crystal  space group  case  method  lowest optical phonon frequency at Γ (imaginary shown as negative) [cm^-1]
Sr₂SCl₂  P3̄m1  same cell size and shape as Ca₂SCl₂  PET-OMat-S+D3(BJ) (machine-learned potential)  87.49